Computed values

4H-SiC [P63mc], Sb on C's site, 4H polytype, hexagonal (h) C site, neutral, 1 unpaired electron; DFT-PBEsol (remark: from a small supercell, whose images affect the defect strongly; sensitive to a small gap between the defect's levels); stretching force constant between Sb and Si (the 2 nearest Si): 17.1 eV/Å²; stretching force constant between Sb and Si (the 3rd to 4th nearest Si): 15.8 eV/Å²